{"compound": "TaCuS2", "space_group": "P63mc", "system": "tantalum-site hafnium, site fraction 1/8", "method": "revPBE", "remark": "doubtful: it includes the strain energy of another functional's geometry", "substitution energy [eV]": -1.10}
{"compound": "(100)-oriented TaZrN surface", "space_group": "P4/nmm", "system": "film thickness 4.6 Å", "method": "PBEsol", "mean NN distance [angstrom]": 2.079, "slab thickness d between the centres of the outermost atoms [angstrom]": 3.085, "minimum distance between any two atoms [angstrom]": 1.987}
{"compound": "scheelite-type RbTcO4", "space_group": "I41/a", "method": "HSE06", "calculated E_gap [eV]": 4.91}
{"compound": "Mo2TeS3", "system": "2D form", "method": "HSE03", "calculated E_gap [eV]": 1.78}
{"compound": "cubic silicon diphosphide", "method": "PBEsol", "density of states within about 0.4 eV of the Fermi energy [states/eV per atom]": 0.138}
{"compound": "TiSiC2", "space_group": "P63mc", "method": "PBE", "V/N [A^3/atom]": 11.8}
{"compound": "Ti2CN", "space_group": "Pmmn", "system": "nitrogen-site sulfur, site fraction 1/8", "method": "PBE", "remark": "doubtful: it includes the strain energy of another functional's geometry", "substitution energy [eV]": 2.28}
{"compound": "Ba2SnTiO6", "space_group": "Fm-3m", "system": "tin-site indium, site fraction 1/4", "method": "r2SCAN", "calculated widest DOS gap near the Fermi level EF [eV]": 3.393, "calculated energy of the lowest unoccupied state relative to the highest occupied state [eV]": 0.000}
{"compound": "ZrSnO4", "space_group": "P-3m1", "system": "P substituting for O (next to 3 Sn), 1 in 16", "method": "PBE+D3(BJ)", "calculated widest DOS gap near the Fermi level EF [eV]": 1.478, "calculated energy of the lowest unoccupied state relative to the highest occupied state [eV]": 0.000}
{"compound": "TiGeSi", "space_group": "Fdd2", "system": "(010) surface, 6.5 Å film", "method": "PBEsol", "mean NN distance [angstrom]": 2.584, "slab thickness d between the centres of the outermost atoms [angstrom]": 4.529, "minimum distance between any two atoms [angstrom]": 2.553}
{"compound": "rhombohedral Bi", "space_group": "R-3m", "system": "(0001) surface, 11.6 Å film", "experimental value": "Bi (rhombohedral, R-3m): work function 4.34 eV", "method": "LDA", "work function Φ [eV]": 4.50}
{"compound": "hexagonal NiSe", "space_group": "P63/mmc", "system": "(10-10) surface, 9.4 Å film", "method": "LDA", "mean NN distance [angstrom]": 2.404, "slab thickness d between the centres of the outermost atoms [angstrom]": 8.195, "minimum distance between any two atoms [angstrom]": 2.392}